Computed values

According to PBEsol on HSE06 geometries, F on O's site next to a vacancy of In in bixbyite In2O3 in Ia-3 (charge -1, spin 1/2, on the In site with 6 O at a mean 2.19 Å, about C1 symmetry, nucleus: In with 6 O at 2.11 to 2.27 Å, 2.27 Å from the atom with the most spin) (remark: this charge is never the stable one; the isotropic part lacks core polarization) has an isotropic hyperfine coupling constant a_iso for ¹¹⁵In of -76.2 MHz and a ¹¹⁵In anisotropic HF coupling A_aniso (A∥ = A_iso + 2A_aniso) of -2.17 MHz.
According to hybrid DFT (HSE06), a defect pair of a Zn-site vacancy and Mg substituting for Zn (VZn–MgZn) in IGZO (InGaZnO4) in P2/m, monoclinic (Ga and Zn ordered in rows, charge -1, spin 1/2, about C1 symmetry, nucleus: In with 6 O at 2.09 to 2.24 Å, 4.73 Å from the atom with the most spin) (remark: this charge is never the stable one; the isotropic part lacks core polarization) has an isotropic hyperfine coupling constant a_iso for ¹¹⁵In of -15.4 MHz and a ¹¹⁵In anisotropic HF coupling A_aniso (A∥ = A_iso + 2A_aniso) of 0.61 MHz.